| Crystal | Space group | Method | Remark | Formation energy [eV atom⁻¹] | experiment |
|---|---|---|---|---|---|
| Al$_{2}$Sc$_{3}$Zn | P4/mmm | PET-OMat-S (machine-learned potential) | - | -0.44 | - |
| CaCo$_{2}$N$_{2}$ | I4/mcm | DFT-HSE06 | - | 0.03 | - |
| Au$_{5}$CaLa$_{4}$ | P4/mmm | DFT-HSE06 | doubtful: it includes the strain energy of another functional's geometry | -0.78 | - |
| Fe$_{3}$Ga$_{2}$Ge$_{3}$Si | Cmcm | DFT-PBEsol | - | -0.23 | - |
| CdAl4Sb3AsSe | Pm | MACE-MPA-0 (machine-learned potential) | - | -0.31 | - |
| K4Cu2AsSb | Amm2 | DFT-PBEsol | - | -0.30 | - |
| AuMgZn$_{2}$ | I4/mmm | DFT-HSE06 | doubtful: it includes the strain energy of another functional's geometry | -0.26 | - |
| Rb3ErP2O8 | P-3m1 | DFT-PBEsol | - | -2.58 | - |
| Ir2IBr5 | P1 | rVV10 | - | -0.55 | - |
| Gd$_{2}$InPd$_{6}$ | P$\bar{3}$m1 | DFT-HSE06 | - | -0.87 | - |
| Hf2ZrPd4As4 | I-42m | optB88-vdW | doubtful: it includes the strain energy of another functional's geometry | -0.62 | - |
| InS$_{3}$Si | P$\bar{3}$1m | DFT (LDA) | doubtful: it includes the strain energy of another functional's geometry | -0.68 | - |
| PdPt$_{5}$Te$_{12}$ | C2/m | rev-vdW-DF2 | - | -0.34 | - |
| PdHg | P213 | DFT-r2SCAN | - | -0.16 | PdHg (P4/mmm): formation enthalpy = -11.3 kcal/mol |
| Al$_{2}$BIr$_{6}$ | Fm$\bar{3}$m | rMS-RPBEl | doubtful: it includes the strain energy of another functional's geometry | -0.40 | - |
| Al$_{3}$Pt$_{2}$Rh | P4/mmm | r2SCAN+SOC | - | -1.01 | - |